Computed values

Crystal; Method; log10 hole carrier concentration (cm-3); Common logarithm of the compensating charge per cubic centimetre; Chemical-potential supersaturation [eV]
4H-SiC:Al ([Al] = 10^20.5 cm⁻³, growth temperature 2200 °C, anion share 1); HSE06 defect energies in mass action; 19.75; 18.23; 0.206